First-principles data

Within r²SCAN, Ca2PdPt in #225 is found to have a mean Bader charge (Ca) of 1.35 e, a mean Bader charge (Pd) of -1.07 e and a mean Bader charge (Pt) of -1.63 e.
La2GaBi4 in #115 was studied in r2SCAN+rVV10, where its mean Bader charge (La) equals 1.46 e, its mean Bader charge (Ga) equals -0.16 e and its mean Bader charge (Bi) equals -0.69 e.
CrMnInC in P-3m1 was studied in r²SCAN, where its mean Bader charge (Cr) equals 1.04 e, its mean Bader charge (Mn) equals 0.83 e, its mean Bader charge (In) equals -0.33 e and its mean Bader charge (C) equals -1.54 e.
MgRh2P2 in #139 was studied in r²SCAN, where its mean Bader charge (Mg) equals 1.67 e, its mean Bader charge (Rh) equals -0.46 e and its mean Bader charge (P) equals -0.37 e.
Within r²SCAN, La2MoO6 in #121 is found to have a mean Bader charge (La) of 2.18 e, a mean Bader charge (Mo) of 2.73 e and a mean Bader charge (O) of -1.18 e.
Y8CP3S3 in #166 was studied in r²SCAN, where its mean Bader charge (Y) equals 1.69 e, its mean Bader charge (C) equals -2.34 e, its mean Bader charge (P) equals -2.06 e and its mean Bader charge (S) equals -1.64 e.
Within r²SCAN, MoPt in #38 is found to have a mean Bader charge (Mo) of 0.76 e and a mean Bader charge (Pt) of -0.76 e.
Within r²SCAN, ScRh2PdB in #123 is found to have a mean Bader charge (Sc) of 1.71 e, a mean Bader charge (Rh) of -0.61 e, a mean Bader charge (Pd) of -0.53 e and a mean Bader charge (B) of 0.04 e.
MgHfCoIr in #216 was studied in r²SCAN, where its mean Bader charge (Mg) equals 1.60 e, its mean Bader charge (Hf) equals 1.59 e, its mean Bader charge (Co) equals -0.75 e and its mean Bader charge (Ir) equals -2.44 e.
La5CoIrAu2 in Cmc21 was studied in r²SCAN, where its mean Bader charge (La) equals 1.25 e, its mean Bader charge (Co) equals -1.12 e, its mean Bader charge (Ir) equals -1.76 e and its mean Bader charge (Au) equals -1.68 e.
Within r²SCAN, MgFe3Al9 in C2/m is found to have a mean Bader charge (Mg) of 1.62 e, a mean Bader charge (Fe) of -2.61 e and a mean Bader charge (Al) of 0.69 e.
Within r2SCAN+rVV10, C20H20S2 in P-1 is found to have a mean Bader charge (C) of -0.03 e, a mean Bader charge (H) of 0.01 e and a mean Bader charge (S) of 0.22 e.
Ba3CoO5 in #140 was studied in r2SCAN+U, where its mean Bader charge (Ba) equals 1.56 e, its mean Bader charge (Co) equals 1.65 e and its mean Bader charge (O) equals -1.26 e.
Ba3Sc2WO9 in #164 was studied in r²SCAN, where its mean Bader charge (Ba) equals 1.59 e, its mean Bader charge (Sc) equals 2.07 e, its mean Bader charge (W) equals 3.11 e and its mean Bader charge (O) equals -1.34 e.
Within r2SCAN+U, NiAu2InO6 in #15 is found to have a mean Bader charge (Ni) of 1.47 e, a mean Bader charge (Au) of 1.23 e, a mean Bader charge (In) of 1.99 e and a mean Bader charge (O) of -0.99 e.
Within r²SCAN, YAgHg2F8 in #97 is found to have a mean Bader charge (Ag) of 0.82 e, a mean Bader charge (Y) of 2.42 e, a mean Bader charge (Hg) of 1.37 e and a mean Bader charge (F) of -0.75 e.